crystal	space group	case	functional	E$_{surf}$ [J/m²]
spinel Rh$_2$CdO$_4$	-	(100) surface plane, outermost layer a half layer of Cd, subsurface 2 O	DFT (r2SCAN)	1.66
Ir$_2$ThSi$_2$	P4/nmm	(112) surface plane, outermost layer IrSi, subsurface Th$_2$Ir$_2$Si$_2$	DFT (r2SCAN)	1.72